Calculated properties

At the r2SCAN meta-GGA level, PbHfSi2O7 (space group C2, #5) shows a heat of formation of -2.9 eV atom⁻¹.
At the r2SCAN+rVV10 level, YOBr (space group R-3m, #166) shows a heat of formation of -3.2 eV atom⁻¹.
According to r2SCAN meta-GGA, PrErCu2O2S2 (space group P4mm, #99) has a heat of formation of -2.2 eV atom⁻¹.
According to r2SCAN+rVV10, CsCu2PuCl8 (space group P-3m1, #164) has a heat of formation of -1.5 eV atom⁻¹.